Computed values

CaAl4O7 (space group C2/c) by r2SCAN → main component V_zz of the EFG tensor at Ca -2.85 ×10²¹ V/m², quadrupole asymmetry parameter for calcium 0.19, magnitude of e²qQ/h at the Ca site 2.81 MHz, highest Ca NQR frequency 0.601 MHz
K2Ag2TeSe4 (space group C2/m) by r2SCAN+rVV10 → main component V_zz of the EFG tensor at Te 8.19 ×10²¹ V/m², quadrupole asymmetry parameter for tellurium 0.96
YBiO2Br2 (space group P4mm) by r2SCAN+rVV10 → main component V_zz of the EFG tensor at Y 7.17 ×10²¹ V/m², quadrupole asymmetry parameter for yttrium 0.00, main component V_zz of the EFG tensor at Bi -12.5 ×10²¹ V/m², quadrupole asymmetry parameter for bismuth 0.00, magnitude of e²qQ/h at the Bi site 128 MHz, highest Bi NQR frequency 21.3 MHz
AlSbTe3 (space group P21/m) by r2SCAN+rVV10 → main component V_zz of the EFG tensor at Al -1.65 ×10²¹ V/m², quadrupole asymmetry parameter for aluminum 0.07, magnitude of e²qQ/h at the Al site 5.83 MHz, highest Al NQR frequency 1.75 MHz, main component V_zz of the EFG tensor at Sb 4.95 ×10²¹ V/m², quadrupole asymmetry parameter for antimony 0.23
Y4InGe3 (space group Pmm2) by r2SCAN → main component V_zz of the EFG tensor at In -11.0 ×10²¹ V/m², quadrupole asymmetry parameter for indium 0.76, magnitude of e²qQ/h at the In site 205 MHz, highest In NQR frequency 32.6 MHz
CaCu3Al2 (space group Cmmm) by r2SCAN → main component V_zz of the EFG tensor at Ca 1.77 ×10²¹ V/m², quadrupole asymmetry parameter for calcium 0.30, magnitude of e²qQ/h at the Ca site 1.75 MHz, highest Ca NQR frequency 0.371 MHz, main component V_zz of the EFG tensor at Al 1.19 ×10²¹ V/m², quadrupole asymmetry parameter for aluminum 0.61
KAg5F8 (space group P1) by r2SCAN → main component V_zz of the EFG tensor at K -3.51 ×10²¹ V/m², quadrupole asymmetry parameter for potassium 0.05, magnitude of e²qQ/h at the K site 5.11 MHz, highest K NQR frequency 2.56 MHz
BaCaCu2As2 (space group P-3m1) by r2SCAN → main component V_zz of the EFG tensor at As -5.18 ×10²¹ V/m², quadrupole asymmetry parameter for arsenic 0.00, magnitude of e²qQ/h at the As site 39.0 MHz, highest As NQR frequency 19.5 MHz